{"compound": "Nb2IrPt5", "space_group": "I4/mmm", "method": "DFT (PBEsol)", "remark": "without LO-TO splitting", "top optical phonon [cm-1]": 174}